First-principles data

Formula	System	Method	Remark	Closest approach of the molecule's Mo to any surface H atom [angstrom]	Q_Bader(adsorbate) [e]
amorphous Si₂N₂O with surface coverages of 1.7 nm⁻² for NH₂, 3.4 nm⁻² for OH and 3.4 nm⁻² for NH	bis(ethylbenzene)molybdenum adsorbed, 1.18 nm² supercell	r²SCAN+rVV10	one patch of a glass that a learned potential made; the slab has a lower form	3.00	0.04